Calculations on CoNi4Si10 (C2/m) (-1% uniaxial strain along [001]) with r2SCAN meta-GGA yield a V/N of 12.7 Å³/atom. With PET-OMat-S (machine-learned potential), we obtain for the nickel cobalt germanide NiCo$_{2}$Ge$_{2}$ (P4/mbm) (under an applied pressure of 20 GPa) a V/N of 11.3 Å³/atom.